Computed values

According to r2SCAN+rVV10, H adsorbed on clean Ni(111), coverage 19.2 nm⁻² (simulation cell with a 0.62 nm² cross-section parallel to the surface) (remark: from a provisional projection) has an ICOHP averaged over the bonds from added H in a face-centred cubic (fcc) hollow to its 3 Ni neighbours of -1.53 eV and an average order of the H–Ni bonds as given by ICOBI for added hydrogen occupying an fcc hollow and attached to 3 Ni of 0.22.